Computed values

* beta′-MoO$_{3}$, neutral vacancy on the Mo sublattice (V$_{\mathrm{Mo}}$) (site 1 of 2), Mo-rich case, periodic cell with 32 atoms: r²SCAN (remark: doubtful: it includes the strain energy of another functional's geometry) defect formation energy 11.52 eV
* orthorhombic Ti$_{2}$HfCN$_{2}$ [Imm2, no. 44], substitutional Zr impurity at the Ti site (Zr$_{\mathrm{Ti}}$) (site 2 of 2), site fraction 1/10: PBE (remark: doubtful: it includes the strain energy of another functional's geometry) substitution energy E$_{sub}$ 0.08 eV
* monoclinic Sn$_{6}$Ge$_{8}$Si$_{5}$C [Pm, no. 6]: RPBE (remark: doubtful: it includes the strain energy of another functional's geometry) heat of formation 0.23 eV per atom
* beta-NiMn, (110) surface plane, 10.3-Å-thick slab: PBE total magnetic moment per atom 2.19 μB per atom
* monoclinic Zr$_{2}$SnPtS$_{8}$ [C2/m, no. 12], nanosheet, number of layers: 1: optB88-vdW (remark: doubtful) electron effective mass m* 0.55 m_0
* Ni2Au2In3Sn3 [P3m1]: MACE-MPA-0 (machine-learned potential) bulk modulus B$_{0}$ 70 GPa
* cubic ordered Sn$_{0.125}$Si$_{0.875}$ [P-43m, no. 215], substitutional Bi impurity at the Si site (Bi$_{\mathrm{Si}}$) (next to 4 Si), site fraction 1/28: PBE substitution energy E$_{sub}$ 1.39 eV
* cuprite (Cu$_{2}$O): HSE06 calculated VBM–CBM gap 1.93 eV; vs experimental value: band gap 2.1 eV (direct)
* orthorhombic In$_{2}$PBr [Pmn2$_{1}$, no. 31], (100) surface plane, 4.1-Å-thick slab: PBEsol+D3(BJ) calculated smallest valence-to-conduction band gap at the same k-point 1.224 eV
* fcc Co, substitutional Pt (Pt$_{\mathrm{Co}}$), site fraction 1/27: PBE D(E) averaged from about 0.4 eV below to about 0.4 eV above E$_{F}$ 1.137 states/eV per atom, spin polarization around the Fermi energy -68.86 %, net spin magnetic moment per cell 43.54 μ_B, maximum local spin moment 1.703 μ_B
* cubic Ta$_{3}$Sn [Pm-3n, no. 223]: SevenNet-l3i5 (machine-learned potential) highest zone-center phonon frequency of the computed cell 183.2 1/cm
* hexagonal MoP [P-6m2, no. 187]: PBE D(E) averaged from about 0.2 eV below to about 0.2 eV above E$_{F}$ 0.413 states/eV per atom, Fermi-surface average of v$_{F}$ 5.928 10⁵ m/s
* orthorhombic Ga$_{3}$As$_{2}$Sb [Imm2, no. 44], (100) surface plane, 4.1-Å-thick slab: PBEsol nearest-neighbor distance averaged over all atoms 2.452 Å, separation of the film's two opposite outermost atomic planes 2.953 Å, shortest nearest-neighbor distance 2.415 Å
* In$_{6}$TeSe$_{3}$S$_{2}$, nanosheet: r²SCAN+D3(BJ) calculated largest spacing between adjacent energy levels near the Fermi level 2.134 eV, calculated gap between the highest occupied and lowest unoccupied levels 2.134 eV
* trigonal NiAl$_{2}$ [P-3m1, no. 164]: r²SCAN lattice parameter along the a axis 2.770 Å, lattice parameter c 6.055 Å
* Zr2MoWO10 [Cm], N substituting for O (site 7 of 8), 10% N: r²SCAN calculated largest spacing between adjacent energy levels near the Fermi level 0.857 eV, calculated gap between the highest occupied and lowest unoccupied levels 0.857 eV
* monoclinic ordered MoS$_{1.5}$Se$_{0.5}$ [P2$_{1}$/m, no. 11], nanosheet, N = 3 layers: optB88-vdW (remark: doubtful) electron effective mass m* 0.63 m_0
* IrCoCu2Al4 [Cmm2], Ni substituting for Co, 1 in 4: r²SCAN D(E) averaged from about 0.4 eV below to about 0.4 eV above E$_{F}$ 0.160 states/eV per atom
* tetragonal CuPt [P4/mmm, no. 123], (110) surface plane, 5.9-Å-thick slab: PBEsol D(E) averaged from about 0.2 eV below to about 0.2 eV above E$_{F}$ 1.045 states/eV per atom
* GaAlN2 [P4/mmm], neutral N vacancy (next to 4 Al and 2 Ga), under +0.8% of biaxial strain in the (001) plane, 32-atom cell: PBEsol calculated gap between the highest occupied and lowest unoccupied levels 0.000 eV
* trigonal ordered TlGaS$_{0.5}$Se$_{1.5}$ [P3m1, no. 156], substitutional P impurity at the Se site (P$_{\mathrm{Se}}$) (site 2 of 3), 16.7% P-doped: PBE+D3(BJ) calculated gap between the highest occupied and lowest unoccupied levels 0.000 eV
* Pt, thin (111)-oriented layer, roughly 14 Å in thickness, outermost Pt sites occupied by Au: WC D(E) averaged from about 0.2 eV below to about 0.2 eV above E$_{F}$ 1.228 states/eV per atom
* trigonal H$_{2}$ZnO$_{2}$ [P-3m1, no. 164], nanosheet, N = 4 layers: r²SCAN+D3(BJ)-ATM E$_{vac}$ − E$_{CBM}$ 0.96 eV
* monoclinic ordered NbBr$_{2.5}$Cl$_{1.5}$ [Cm, no. 8]: rev-vdW-DF2 electron effective mass m* 1.90 m_0
* TaN [P-62m], Nb substituting for Ta (3-fold site), 1 in 18: PBEsol substitution energy E$_{sub}$ -0.04 eV
* hexagonal Fe$_{3}$N [P6$_{3}$22, no. 182], neutral O interstitial (O$_{\mathrm{i}}$), Fe-rich case, periodic cell with 24 atoms: PBE (remark: doubtful: the cell's symmetry or starting geometry may have kept it from a lower structure) defect formation energy 0.50 eV
* Ta3Cu [Pm-3m]: r²SCAN D(E) averaged from about 0.2 eV below to about 0.2 eV above E$_{F}$ 1.092 states/eV per atom, Fermi-surface average of v$_{F}$ 3.856 10⁵ m/s
* Ba4Ge2Se4Te3S [Pm]: PBEsol V/N 31.8 Å^3/atom
* rhombohedral Sc$_{4}$O$_{3}$S$_{3}$ [R32, no. 155]: SevenNet-l3i5 (machine-learned potential) V/N 16.1 Å^3/atom
* orthorhombic WIrO$_{4}$ [Cmmm, no. 65], (010) surface plane, 13.5-Å-thick slab: WC D(E) averaged from about 0.2 eV below to about 0.2 eV above E$_{F}$ 0.366 states/eV per atom
* monoclinic Ti$_{3}$SeS$_{2}$ [Cm, no. 8]: r²SCAN D(E) averaged from about 0.4 eV below to about 0.4 eV above E$_{F}$ 0.261 states/eV per atom
* cubic Pd [Fm-3m, no. 225], neutral native Pd interstitial (Pd$_{\mathrm{i}}$), supercell size: 27 atoms: PBEsol largest atomic shift in the host crystal 0.369 Å